DFT results

TiIrO4 (space group Cmmm, orthorhombic), (010) surface, 6.5 Å thick film
functional: PBE
surface energy σ: 0.8 J/m²

InGaAlAs3 (space group Imm2, orthorhombic), (010) surface, 4.1 Å thick film
functional: PET-OMAD-S (machine-learned potential)
surface energy σ: 0.6 J/m²

anti-CdCl2-type Cs2O, (11-20) surface, 8.3 Å thick film
functional: SevenNet-l3i5 (machine-learned potential)
surface energy σ: 0.2 J/m²

corundum (Al2O3), (0001) surface, 6.6 Å thick film
functional: PBEsol+D3(BJ)
remark: doubtful: it includes the strain energy of another functional's geometry
surface energy σ: 2.0 J/m²
experimental value: Al2O3 (R-3c): mean surface energy 1 J/m² (from equilibrium with liquid nickel, sessile drop)

NiCdSb4 (space group P2_1/c, monoclinic), (001) surface, 13.3 Å thick film
functional: PBE
surface energy σ: 0.2 J/m²

TiAl (space group P4/nmm), (100) surface, 8.4 Å film
functional: PET-OMat-S (machine-learned potential)
surface energy σ: 1.4 J/m²

Cd2Zn3S4Te (space group R3m, rhombohedral), (11-20) surface, 4.1 Å thick film
functional: PET-OMat-S (machine-learned potential)
surface energy σ: 0.1 J/m²

Au3Cu (space group Pm-3m, cubic), (111) surface, 6.9 Å thick film
functional: PBEsol
surface energy σ: 1.1 J/m²

Zr3C2N (space group P6322), (10-10) surface, 9.7 Å film
functional: PBEsol
surface energy σ: 2.9 J/m²

zinc-blende GaP (space group F-43m), (110) surface, 9.6 Å film
functional: revPBE
remark: doubtful: it includes the strain energy of another functional's geometry
surface energy σ: 0.7 J/m²
experimental value: surface energy 1.9 J/m² (zinc-blende, (110) face)

LuF3 (space group P-3m1, trigonal), (10-10) surface, 13.4 Å thick film
functional: PET-OMat-S (machine-learned potential)
surface energy σ: 0.3 J/m²

Heusler TiFe2Sn (space group Fm-3m, cubic), (110) surface, 8.4 Å thick film
functional: PBEsol
remark: doubtful
surface energy σ: 2.3 J/m²